Ta substituting for one Si atom 0.3 Å below the Si-terminated (021) surface of TiSi2 in the C49 structure, a < c < b axis convention by rev-vdW-DF2 (remark: this method missed its lab check on pure metals; the real surface would probably be partly covered by its own adatoms) → Ta_Si defect formation energy with chemical potentials from solid Ta and solid Si 2.02 eV, impurity segregation energy, E(this site) − E(same site type 5.1 Å deep) -0.23 eV
gold in Fm-3m, Si diffusing by the vacancy mechanism, Au-site substitutional–vacancy pair, vacancy also on the Au site by optB86b-vdW on r2SCAN geometries (remark: the same calculation in r2SCAN missed its lab check on differences between solutes) → Ea for diffusion, equilibrium cv 0.56 eV, activation energy of diffusion at a fixed vacancy concentration -0.05 eV